DFT results

With r2SCAN, we obtain for Al₂CO (space group P4̄m2, no. 115) (+4.5% (001) biaxial strain, out-of-plane dimension fixed) an energy relative to the unstrained cell of 53.94 meV/atom and a mean in-plane stress, positive in tension of 16.08 GPa.
Calculations on Pb₂Sb₂O₄BrCl (space group Amm2, no. 38) (+0.8% strain applied along the [001] axis) with BEEF-vdW yield an energy relative to the unstrained cell of 0.081 meV/atom and a uniaxial stress, positive in tension of 0.287 GPa.
Calculations on MgTe (space group F4̄3m, no. 216) (+0.8% equibiaxial strain in (001)) with r2SCAN yield an energy relative to the unstrained cell of 0.551 meV/atom and a mean in-plane stress, positive in tension of 0.311 GPa.
With PBEsol, we obtain for InGa5B2Sb8 (space group R3m) (-3% uniaxial strain along [11-20], other dimensions held) an energy relative to the unstrained cell of 7.982 meV/atom and a uniaxial stress, positive in tension of -3.216 GPa.